compound & space group & system & functional & result \\
\hline
In3AlSb2As2 & P3m1 & - & GGA-PBEsol & single-crystal elastic constant C44 19.55 GPa; isotropic Poisson ratio (VRH) 0.300; estimated Vickers hardness (empirical correlation) 3.542 GPa; longitudinal sound velocity vl (polycrystalline) 3.938 km s⁻¹; polycrystalline shear wave velocity 2.104 km s⁻¹; Debye temperature ΘD from the average sound velocity 225.3 K \\
ordered Mg0.5Cd0.5In2Se4 & R3m, no. 160 & - & PET-OMat-S (machine-learned potential) & single-crystal elastic constant C44 11.57 GPa; isotropic Poisson ratio (VRH) 0.369; longitudinal sound velocity vl (polycrystalline) 3.557 km s⁻¹; polycrystalline shear wave velocity 1.620 km s⁻¹; Debye temperature ΘD from the average sound velocity 180.4 K \\
LuCo2As2 & I4/mmm, no. 139 & - & SevenNet-l3i5 (machine-learned potential) & single-crystal elastic constant C44 21.92 GPa; isotropic Poisson ratio (VRH) 0.393; longitudinal sound velocity vl (polycrystalline) 4.310 km s⁻¹; polycrystalline shear wave velocity 1.811 km s⁻¹; Debye temperature ΘD from the average sound velocity 243.7 K \\
Cu2Ag & I4/mmm, no. 139 & at the lattice parameters of Pd2Ag & EAM (force field) & single-crystal elastic constant C44 33.41 GPa; isotropic Poisson ratio (VRH) 0.379; longitudinal sound velocity vl (polycrystalline) 3.717 km s⁻¹; polycrystalline shear wave velocity 1.642 km s⁻¹; Debye temperature ΘD from the average sound velocity 221.7 K \\
Pb3TaHf2O9 & P-3m1, no. 164 & - & MACE-MPA-0 (machine-learned potential) & single-crystal elastic constant C44 83.08 GPa; isotropic Poisson ratio (VRH) 0.334; longitudinal sound velocity vl (polycrystalline) 4.909 km s⁻¹; polycrystalline shear wave velocity 2.453 km s⁻¹; Debye temperature ΘD from the average sound velocity 338.6 K \\
Sc4InSnC2 & P-6m2, no. 187 & at the lattice parameters of Ti4InSnC2 & PET-OMAD-S (machine-learned potential) & single-crystal elastic constant C44 103.0 GPa; isotropic Poisson ratio (VRH) 0.304; longitudinal sound velocity vl (polycrystalline) 6.962 km s⁻¹; polycrystalline shear wave velocity 3.694 km s⁻¹; Debye temperature ΘD from the average sound velocity 502.9 K \\
W4Ni3 & P6/mmm, no. 191 & - & EAM (force field) & single-crystal elastic constant C44 68.63 GPa; isotropic Poisson ratio (VRH) 0.298 \\
NbWSi3C5 & P3m1 & - & SevenNet-l3i5 (machine-learned potential) & single-crystal elastic constant C44 27.72 GPa; isotropic Poisson ratio (VRH) 0.360; longitudinal sound velocity vl (polycrystalline) 6.562 km s⁻¹; polycrystalline shear wave velocity 3.068 km s⁻¹; Debye temperature ΘD from the average sound velocity 453.8 K \\